Simulation summary

Q: What does r2SCAN give for SnIrLa (P-62m)?
A: The average interband contribution to Im(ε) in the 800–2500 nm range is 22.

Task: estimate the r2SCAN result for AlNiNd (P-62m).
Answer: average interband contribution to Im(ε) in the 800–2500 nm range 42